Calculated properties

| Formula | Space group | Case | Functional | Remark | Result |
|---|---|---|---|---|---|
| a-In–Ga–Zn–O with cation ratio In:Ga:Zn = 2:1:3 | - | O atom (of a hydroxyl; neighbours Ga at 2.00 Å (which has 5 O), Zn at 2.04 Å (4 O), In at 2.35 Å (6 O); H at 0.974 Å; 0.97 Å from the defect) at interstitial H (charge +1; as a hydroxyl; nearest metals Ga at 2.4 Å, In at 2.5 Å, Zn at 2.6 Å, Zn at 2.7 Å and In at 3.2 Å) | DFT-r2SCAN | such values missed their lab check; a learned potential made the glass; includes a lasting rearrangement of the glass | nuclear quadrupole coupling constant C_Q of ¹⁷O -5.55 MHz; EFG asymmetry parameter η 0.26 |
| the gas-phase oxidative addition Ir(Me-amd)(CO) + H2O → IrH(Me-amd)(OH)(CO) | - | Me-amd: N,N'-dimethylacetamidinate | ωB97X-D3(BJ) | - | activation entropy at 298 K and 1 bar relative to the separated reactants on the singlet surface -160.8 J/(mol K); zero-point energy correction to the activation enthalpy from separated reactants (singlet pathway) -1.2 kJ mol⁻¹ |
| slab model of the tetragonal Hf0.5Zr0.5O2 (110) surface (P42/nmc, free-standing, 6 cation layers) | - | indexed on a 3.6 × 3.6 × 5.2 Å cell, Hf and Zr in alternate planes, with 2 HF taken up on each face per 26 Å² cell | r2SCAN on r2SCAN+rVV10 geometries | not checked against measurements; the bare film is only metastable; it may have no barrier to the lower form; only metastable | E_ads per HF on the clean slab (negative if exothermic) -2.479 eV |
| niobium nitride | P-6m2, No. 187 | Cd diffusing by the vacancy mechanism, on Nb's site, paired with a vacancy of Nb | PBEsol on r2SCAN geometries | not checked against measurements; activation energies built on it missed their lab check | in-plane migration barrier, (001) plane 3.08 eV; upper bound on the 3D migration barrier 3.63 eV; highest saddle-point energy for solute jumps, relative to the most stable solute–vacancy pair 1.36 eV |
| O at a subsurface interstitial site of Si-terminated tetragonal MoSi2(112) | - | the most weakly bound atom of an adsorbed layer of 9.7 O atoms/nm² (8 per cell), with the others left on the surface, most stable site 2.15 to 4.3 Å deep | rev-vdW-DF2 | the layer reconstructs the surface, and other reconstructions may be lower | largest atomic displacement in the host lattice caused by all the cell's oxygen atoms together 1.45 Å; host deformation energy E_def (per cell, all O atoms combined) 6.80 eV |
| amorphous In2O3 | - | In atom (bonded to 6 O at 2.10 to 2.38 Å), defect-free, quenched sample 6 | r2SCAN with semicore states | such values missed their lab check, which had only other elements; a learned potential made the glass | ¹¹⁵In C_Q -242 MHz |
| rutile tin dioxide | P42/mnm, No. 136 | complex formed by an In atom occupying a Sn lattice site and an In atom occupying a Sn lattice site, charge +1, spin 3/2, about C1 symmetry, nucleus: Sn with 6 O at 2.00 to 2.13 Å, 2.13 Å from the atom with the most spin | DFT-HSE06 | a lower, rearranged state exists; a state with opposed spins is lower; the ground state is unsure; the isotropic part lacks core polarization | isotropic ¹¹⁹Sn hyperfine coupling constant A_iso 48.3 MHz; axial component b of the tin-119 hyperfine tensor (A∥ = A_iso + 2b) 1.97 MHz |
| amorphous Ga-Zn oxide (Ga:Zn = 2:1) | - | O atom (bonded to 2 Ga and 1 Zn; 2.90 Å from the defect) at an O vacancy with one H 2.8 Å away (charge -1; as H on metal; the missing O was bonded to 2 Ga and 1 Zn; the metals nearest to the vacant site are Ga at 1.5 Å, Ga at 1.5 Å, Zn at 2.6 Å, Ga at 3.5 Å and Zn at 3.5 Å) | DFT-r2SCAN | not checked against measurements; a learned potential made the glass; metals trap two of the electrons; without the cell's charged background, about 0.2 eV higher per unit of positive charge; with the core hole its sign may differ | initial-state oxygen 1s core-electron binding energy minus its mean value in the film without defects -0.38 eV; O 1s binding energy shift without final-state effects, relative to the same atom in the absence of the defect -0.40 eV |
| amorphous SiO2 with a surface OH density of 4.1 nm⁻² | - | band of the rock of CH3 bonded to Si (mixed with the motion of the slab's own bonds; the 3rd highest in wavenumber of 3 such; one mode per cell) at the reacting site after the step O-H* + SiMe3Cl → O-SiMe3* + HCl, 1.5 nm² cell | r2SCAN+rVV10 | such values missed their lab check in r2SCAN+rVV10; one small patch, and a learned potential made the glass; the product may have lower forms; less sure, as it couples to atoms that were held | vibrational frequency in the harmonic approximation 658 1/cm; harmonic wavenumber with deuterium substituted for hydrogen 496 1/cm |
| unpassivated (010) face of β-Ga2O3 | - | ordered monolayer of the phosphonic acid C10H6F17O3P (R-PO(OH)2 → RPO3H* + H*, R = 1H,1H,2H,2H-perfluorodecyl, H* on a surface anion), 2.91 molecules per nm², 2 per cell | rev-vdW-DF2 | not checked against measurements; the uncoated surface has a lower, rebuilt form; protons moved, so the layer isn't quite the equation's product; includes a rearrangement of the surface | reaction energy per molecule relative to the uncoated surface and gas-phase molecules (negative = favorable) -4.38 eV; monolayer formation energy per unit area from the uncoated surface and the gas (negative if favourable) -12.8 eV/nm² |
| reaction SiH2I2* → SiH2I* + I* on Si-terminated CoSi2(111) precovered with 2.7 Me-amd per nm² | - | 1.49 nm² cell, Me-amd: N,N'-dimethylacetamidinate | RPBE//rev-vdW-DF2 | the layer has a lower arrangement that the search missed; the barrier may be too low, as DFT didn't follow the whole path; the reactant is unbound in this method, so this means little | ETS − EIS, with the adsorbed reactant as initial state 0.97 eV |
| one Hf atom on free-standing monolayer 1T-HfS2 with two S vacancies, one in each face and as close as they can be | - | - | rev-vdW-DF2 on r2SCAN+rVV10 geometries | the same calculation in r2SCAN+rVV10 missed its lab check; a site away from the opening is lower | E_bind at the most favourable binding site, free-atom reference, positive when bound 5.53 eV; lowest-energy-site energy with respect to an adatom on the pristine monolayer -0.61 eV |
| a single Au adatom on Ag(111) under 1.5% of biaxial compression | - | - | DFT-PBEsol | the same calculation in r2SCAN+rVV10 missed its lab check on metal adatoms | adsorption energy relative to the free atom (negative = bound) -2.911 eV |
| m-zirconia | - | complex formed by a La atom occupying a Zr lattice site and a Nb atom occupying a Zr lattice site, charge -1, spin 1/2, about C1 symmetry, nucleus: O with 1 Nb at 2.04 Å and 2 Zr at 2.10 to 2.14 Å, 2.04 Å from the atom with the most spin | PBEsol on HSE06 geometries | - | isotropic ¹⁷O HFCC 3.66 MHz; electron–nuclear dipolar coupling constant T for ¹⁷O (A∥ = A_iso + 2T) -3.19 MHz; quadrupolar coupling constant χ of oxygen-17 -1.51 MHz; ∫(ρ↑ − ρ↓) dV over the atom's Voronoi cell 0.032 electrons |
| bare Ta(110) substrate | - | ordered monolayer of the amine C18H39N (R-NH2 → RNH2*, R = octadecyl), 5.21 molecules per nm², 2 per cell | optB88-vdW on rev-vdW-DF2 geometries | not checked against measurements; noisy by about 0.05 eV | bare-substrate work function 4.99 eV |
| copper | Fm-3m, No. 225 | ordered alloy formed by replacing 1 out of every 16 Cu atoms with W, neutral Cu15W cell of symmetry Im-3m | DFT-r2SCAN | - | lattice constant a_avg expressed for the parent unit cell 3.610 Å |
| supported 2-atom Pt cluster on hydroxylated m-HfO2(-111) bearing 2.3 terminal and 2.3 bridging OH groups per square nanometre | - | unreacted with the surface | rev-vdW-DF2 | the same calculation in r2SCAN+rVV10 missed its lab check; rests on an intact structure that is metastable against reacting with the surface | energy of the heaped or upright form relative to the flat-lying form 0.58 eV |
| bare Ir(111) substrate | - | ordered monolayer of the thiol C11H25NS (R-SH → RS* + ½ H2, R = 11-aminoundecyl) | r2SCAN+rVV10 on rev-vdW-DF2 geometries | not checked against measurements; a thicker slab probably binds a little more strongly; a small difference, which magnifies errors | ΔE_rxn per additional molecule for a coverage change from 3.93 to 4.49 nm⁻² (exothermic if negative) -2.7 eV; ΔE_rxn per additional molecule for a coverage change from 4.49 to 5.24 nm⁻² (exothermic if negative) -1.2 eV |
| (0001) surface of β-Si3N4 terminated by Cl (6.0 nm⁻²) and NH (6.0 nm⁻²) | - | etch step (*N)2(*NH)SiCl + H2O(g) → (*N)(*NH)SiCl(OH) + *NH (H2O breaking the Si-N back bond (to *N)), 1.50 nm² cell | rev-vdW-DF2//r2SCAN+rVV10 | r2SCAN+rVV10 missed its lab check on barriers | E(TS) − E(adsorbed reactants) 2.15 eV; TS energy relative to isolated reactants 2.00 eV; reverse activation barrier 1.49 eV |
| the reaction Ru(CH2CHCH2)2(cod)* → Ru(CH2CHCH2)(CH2CCH2)(cod)* + H* on Ru(0001) precovered with 7.5 O per nm² | - | 1.59 nm² cell, cod: 1,5-cyclooctadiene | harmonic transition-state theory on rev-vdW-DF2 | this method missed its lab check on clean surfaces' barriers; any barrier to entering the layer is left out; may be too fast, as any rise to the separated fragments isn't counted | log10 of the reactive sticking probability at 300 °C, assuming no blocking by the layer -0.1 |
| cubic yttrium oxide | Ia-3, No. 206 | complex formed by a Hf atom occupying an Y lattice site and the O self-interstitial, charge -1, on the Y site with 6 O at 2.25 to 2.33 Å, atom: O with 1 Hf at 2.06 Å, 3 Y at 2.26 to 2.29 Å and 4 O at 2.50 to 2.66 Å, part of the defect | PBEsol ΔSCF on r2SCAN geometries | such values missed their lab check | O 1s core-level shift relative to the perfect crystal -0.66 eV |
| otherwise clean Ge(001)-2×1 | - | reaction NH2* → NH* + H* (decomposition of an adsorbed fragment; the group's H moves to a surface Ge atom that is three or more bonds from its site, and its N atom bonds to a surface Ge atom that is bonded to its site) at the two atoms of one dimer (Ge-NH2 and Ge-H), 2.56 nm² cell | r2SCAN+rVV10 | - | d_H-Ge (new bond, final state) 1.54 Å; d_N-Ge (new bond, final state) 1.85 Å |
| a-In–Ga–Zn–O with cation ratio In:Ga:Zn = 1:3:2 | - | In atom (bonded to 6 O; 2.87 Å from the defect) at interstitial H (charge -1; as a hydroxyl; nearest metals Ga at 2.5 Å, Zn at 2.5 Å, Zn at 2.6 Å, Ga at 2.7 Å and In at 2.9 Å) | LAK on r2SCAN geometries | such values missed their lab check, which had only other elements; a learned potential made the glass; metals trap two of the electrons, and in HSE06 such forms are almost never as stable as charge +1; includes a lasting rearrangement of the glass | ¹¹⁵In C_Q 230 MHz |
| surface reaction CHCHCCCHCHCCH_ads → CHCCHCHCC_ads + C2H2_ads over Rh(100) | - | - | harmonic transition-state theory on optB88-vdW//rev-vdW-DF2 | the same calculation in rev-vdW-DF2 missed its lab check on barriers | log10(kf/s⁻¹) at 200 °C 2.0; log10(kf/s⁻¹) at 300 °C 4.0; log10(kf/s⁻¹) at 400 °C 5.4; base-10 logarithm of the per-site reverse rate constant in s⁻¹ at 300 °C and unit coverages 0.2 |